Simulation summary

DFT (PBEsol) predicts that Rh2In9 (P21/c) has a bulk modulus K of 78 GPa.
DFT (PBEsol) predicts that C2GaMgV4 (P-6m2) has an elastic stiffness constant C33 of 263.7 GPa, an elastic stiffness constant C44 of 99.55 GPa, a Poisson's ratio νH in the Hill approximation of 0.209, a longitudinal wave velocity of the polycrystalline aggregate of 7.381 km s⁻¹, a speed of sound (shear waves, polycrystal) of 4.475 km s⁻¹ and a Debye temperature from elastic constants of 638.2 K.
PET-OMat-S (machine-learned potential) predicts that a Ta atom occupying a Ba lattice site in Ruddlesden-Popper Ba2O4Zr (I4/mmm) (substituted fraction x = 1/10) has an energy of substitution of 5.56 eV.
MACE-MPA-0 (machine-learned potential) gives neutral Cu at an interstitial site in CrGeMn2S6 (R3) (vs. pure elements, 30 atoms/cell) an energy of formation of 0.30 eV.
PET-OMAD-S (machine-learned potential) gives C3In2N3Ti8 (P-3m1) a shear modulus (VRH average) of 110.6 GPa, a VRH-averaged elastic modulus E of 273.1 GPa, an elastic stiffness constant C11 of 328.4 GPa, an elastic stiffness constant C12 of 96.09 GPa, an elastic stiffness constant C13 of 102.0 GPa and an elastic stiffness constant C33 of 289.5 GPa.
HSE06 hybrid DFT predicts that a neutral N vacancy in LaZrN2 (R-3m) (28-atom cell, from the pure elements) (remark: doubtful: it includes the strain energy of another functional's geometry) has an energy of formation of 3.35 eV.
DD-RSH-CAM gives Br6Fr2InSc (Fm-3m) a calculated max. energy gap near EF of 4.669 eV and a calculated energy of the lowest unoccupied state relative to the highest occupied state of 4.669 eV.
r2SCAN meta-GGA gives an In atom occupying a Ti lattice site in D022 Al3Ti (substituted fraction x = 1/16) a mean density of states in a window of roughly ±0.4 eV centred on EF of 0.419 states/eV per atom.
PBEsol+DMFT gives a neutral O vacancy (site 1 of 3) in betaII-Li2MnO4Si (32-atom supercell) a largest long-lived d-shell local moment in the paramagnetic state of 4.838 μ_B and a largest equal-time local magnetic moment of any d shell of 4.855 μ_B.
SevenNet-l3i5 (machine-learned potential) gives CoGePt (P3m1) an elastic stiffness constant C44 of 10.01 GPa, a Poisson's ratio νH in the Hill approximation of 0.453, a longitudinal wave velocity of the polycrystalline aggregate of 3.817 km s⁻¹, a speed of sound (shear waves, polycrystal) of 1.114 km s⁻¹ and a Debye temperature from elastic constants of 157.2 K.
HISS gives HgK2Se4Sn (I-42m) a calculated band gap of 2.79 eV. When HgK2Se4Sn (tetragonal) is measured, the band gap is 2.01 eV.
SevenNet-0 (machine-learned potential) gives a neutral Ta vacancy in a sheet of Se6TaZr2 (vs. pure elements, 36 atoms/cell) an energy of formation of 2.97 eV.
r2SCAN meta-GGA gives Au2In3P2Sb3 (C2/m) an average distance d_avg from Sb to the 6 nearest atoms of 2.969 Å and an average distance d_avg from P to the 6 nearest atoms of 2.723 Å.
PBEsol+D3(BJ) predicts that chalcopyrite As2GeZn has a calculated energy of the lowest unoccupied state relative to the highest occupied state of 0.147 eV.
HSE06 hybrid DFT predicts that a neutral Ba vacancy (site 1 of 2) in Ba3O9Sc2Zr (P-3m1) (30-atom supercell) has a mean density of states in a window of roughly ±0.4 eV centred on EF of 0.646 states/eV per atom.
N12 gives a neutral Sc vacancy in Sc4TiAs5 (I4/m) (40-atom cell, from the pure elements) (remark: doubtful: it includes the strain energy of another functional's geometry) an energy of formation of 4.16 eV.
AM05 gives GeSiTa (P3_112) a mean density of states in a window of roughly ±0.4 eV centred on EF of 0.307 states/eV per atom.
r2SCAN meta-GGA gives a (100) film of Au2Cu8Ge (about 13 Å thick (on the ordered crystal's own axes)) a work function φ of 4.87 eV.
r2SCAN meta-GGA gives Mo substituting for W in Ca2MnWO6 (P21/c) (1 in 4) (remark: not the ground state) a unit-cell edge length a of 5.427 Å, a b-axis lattice constant of 5.647 Å, a c-axis lattice parameter of 9.450 Å, an average distance from the dopant site to its 6 nearest neighbors of 1.932 Å and a per-atom volume change ΔV/V0 of -0.364 %.
PET-OMAD-S (machine-learned potential) gives the (0 1 0) C3Nb2Zr surface (Immm) (6.8 Å thick) a surface energy per unit area of 1.67 J/m².
r2SCAN meta-GGA predicts that a neutral In vacancy in BiCaIn2 (P4/mmm) (32-atom supercell) has a mean density of states in a window of roughly ±0.4 eV centred on EF of 0.424 states/eV per atom.
optB88-vdW predicts that a neutral Br vacancy in Li2HfBr6 (P-31m) (27-atom cell) has a M_tot per cell of 1 μ_B and a highest spin magnetic moment among all atomic sites of 0.304 μ_B.
PET-MAD-S 1.6 (machine-learned potential) predicts that Ti4ZnGeC2 (P-6m2) has a softest optical mode frequency at q = 0 (negative if unstable) of 89.91 cm⁻¹.
HSEsol predicts that the (11-20) ordered Ba0.75Ca0.25 surface (P-6m2) (8.4 Å thick) (remark: doubtful: a label or description may not fit the structure that was computed) has a mean density of states in a window of roughly ±0.2 eV centred on EF of 1.076 states/eV per atom.
PET-OMat-S (machine-learned potential) predicts that LaNiRhSn2 (P4/nmm) has a bulk modulus K of 98 GPa.
r2SCAN+SOC gives a neutral Pt vacancy (site 3 of 4) in Pt9Sn2Bi (P4/mmm) (24-atom cell, from the pure elements) (remark: doubtful: it includes the strain energy of another functional's geometry) an energy of formation of 0.58 eV.
r2SCAN+SOC predicts that the (0 1 0) Mo3V surface (Immm) (10.9 Å thick) has a mean density of states in a window of roughly ±0.2 eV centred on EF of 0.760 states/eV per atom.
r2SCAN+D3(BJ) gives a 2D sheet of ordered Hf0.6Ti0.4Se2 (C2/m) (2-layer) a conduction band minimum below the vacuum level of 5.42 eV.
r2SCAN+D3(BJ) predicts that Pd substituting for Ta (site 1 of 2) in 4Hb-TaS2 (P63/mmc) (1 in 12) has a unit-cell edge length a of 3.354 Å, a c-axis lattice parameter of 23.72 Å, an average distance from the dopant site to its 6 nearest neighbors of 2.477 Å and a per-atom volume change ΔV/V0 of 0.656 %.
DFT (PBEsol) predicts that a neutral P vacancy in CaO8P2Ti (C2/m) (36-atom supercell) (remark: doubtful) has a calculated max. energy gap near EF of 1.177 eV.
DFT (PBEsol) predicts that a (110)-oriented film of Ba2Pt3 (~7 Å thick, outermost Pt replaced by Ag) has a nearest-neighbor distance averaged over all atoms of 2.812 Å, a z_max − z_min of the atomic positions of 6.451 Å and a distance from a substituent to the closest unsubstituted atom of the slab of 2.776 Å.
DFT (PBEsol) predicts that neutral O at an interstitial site in ordered CuIn1.5Ga0.5 (P-4m2) (vs. pure elements, 24 atoms/cell) (remark: doubtful) has an energy of formation of -1.20 eV.